Calculated properties

## tetragonal NbZr$_2$HfN$_4$ in I$\bar{4}$m2, Hf$_\text{Nb}^{0}$, 32-atom cell
DFT-r2SCAN results
average DOS within approximately ±0.4 eV of the Fermi level: 0.358 states/eV per atom